Calculated properties

r2SCAN run on RuZn₃Cd₃ (C2/m, no. 12) finished: mean distance from Zn to its 10 nearest neighbours = 2.799 Å, mean distance from Cd to its 10 nearest neighbours = 2.811 Å
r2SCAN run on Y₃Rh₂ZnAu₂ (Ama2, no. 40) finished: mean distance from Zn to its 10 nearest neighbours = 2.999 Å
r2SCAN run on La₃Pt₄Zn₃Cd (Cm, no. 8) finished: mean distance from Zn to its 10 nearest neighbours = 2.961 Å, mean distance from Cd to its 10 nearest neighbours = 3.034 Å